First-principles data

Q: What does r2SCAN give for ReNi4 (No. 87)?
A: The DOS near E_F (about ±0.4 eV) is 0.814 states/eV per atom.

Q: What does HSE06 give for ordered Mg0.5Zn0.5Se (No. 6)?
A: The mean interatomic distance between selenium and its 4 nearest neighbouring atoms is 2.522 Å.

Q: What does r2SCAN give for CrTiSiN (No. 160)?
A: The volume is 11.8 Å^3/atom.

Q: What does HISS give for Mg substituting for Na in NaLa2RuO6 (P21/c) (1 in 4) (remark: not the ground state; doubtful)?
A: The calculated widest gap in the density of states around E_F is 2.319 eV.

Task: estimate the r2SCAN result for Li2UBr6 (No. 12) (remark: doubtful: it includes the strain energy of another functional's geometry).
Answer: heat of formation -1.82 eV per atom

Task: estimate the r2SCAN result for Pd2Au (No. 15).
Answer: DOS near E_F (about ±0.2 eV) 1.658 states/eV per atom

Task: estimate the PBEsol result for Cd2HgO3 (No. 44).
Answer: B_0 102 GPa

Q: What does HSE06 give for a tantalum-on-germanium substitution (TaGe) (4-fold site) in γ-trigermanium tetranitride (No. 227) (1 in 12) (remark: doubtful: the run may have ended in a false, metastable or unconverged electronic or spin state)?
A: The calculated HOMO-LUMO gap is 0.000 eV.